First-principles data

NaO (P63/mmc), (11-20) surface, 7.4 Å film
functional: hybrid DFT (HSE06)
calculated band gap: 2.86 eV

PtCu4Ga (P-3m1), (10-10) surface, 10.8 Å film
functional: DFT (r2SCAN)
calculated band gap: 0.00 eV